carbon-doped tetragonal-phase HfO2 (P42/nmc), doping level 6.25% of cation sites (zero external stress, random alloy modelled by one Hf30C2O64 SQS) was studied in r²SCAN+rVV10 (remark: the tetragonal cell is distorted, and is tetragonal only on average; the cell is held, and may deform if free), where its average Born effective charge of C equals 2.66 e, its average Born effective charge of Hf equals 5.22 e and its average Born effective charge of O equals -2.53 e.
Within r²SCAN+rVV10, polar orthorhombic (Pca21) ZrO2 with C on 6.25% of the cation sites (stress-free, one quasi-random Zr30C2O64 cell) is found to have an average Born effective charge of C of 2.56 e, an average Born effective charge of Zr of 5.33 e and an average Born effective charge of O of -2.58 e.